r²SCAN+U predicts that SrCa2CrF8 (Pmmm) has an average volume of strontium atoms by Bader partitioning of 15.8 Å³, an average volume of calcium atoms by Bader partitioning of 11.5 Å³, an average volume of chromium atoms by Bader partitioning of 10.6 Å³ and an average volume of fluorine atoms by Bader partitioning of 14.3 Å³. r2SCAN meta-GGA gives triclinic Ti5VSe10 (P-1, no. 2) an average volume of titanium atoms by Bader partitioning of 9.8 Å³, an average volume of vanadium atoms by Bader partitioning of 11.3 Å³ and an average volume of selenium atoms by Bader partitioning of 28.2 Å³. r²SCAN+U gives trigonal RbW3Cl9 (P-3, no. 147) an average volume of rubidium atoms by Bader partitioning of 30.6 Å³, an average volume of tungsten atoms by Bader partitioning of 14.9 Å³ and an average volume of chlorine atoms by Bader partitioning of 29.1 Å³. r2SCAN meta-GGA gives monoclinic Li2GaAlSi2O8·2H2O (P21, no. 4) an average volume of lithium atoms by Bader partitioning of 3.0 Å³, an average volume of gallium atoms by Bader partitioning of 8.7 Å³, an average volume of aluminum atoms by Bader partitioning of 3.5 Å³, an average volume of hydrogen atoms by Bader partitioning of 2.4 Å³, an average volume of silicon atoms by Bader partitioning of 2.8 Å³ and an average volume of oxygen atoms by Bader partitioning of 18.1 Å³.